1. low-density a-InGaZnO4 (ρ = 4.75 g/cm³), O atom (bonded to 1 In and 2 Ga at 1.85 to 2.23 Å), defect-free, quenched sample 7: LAK on r2SCAN geometries (remark: such values missed their lab check; a learned potential made the glass) oxygen-17 quadrupolar coupling C_Q 4.71 MHz